First-principles data

| Formula | System | Method | N(E) within ~0.2 eV of E$_{F}$ [states/eV per atom] |
|---|---|---|---|
| Pt$_{2}$Pd$_{3}$Zn$_{2}$ | (100) thin film, about 13 Å thick, orientation given in the ordered crystal's axes, with gold in place of the outermost palladium | PBEsol | 0.563 |
| Ca6AuSb2 | (10-10) film, about 14 Å thick (on the ordered crystal's own axes) | rev-vdW-DF2 | 0.380 |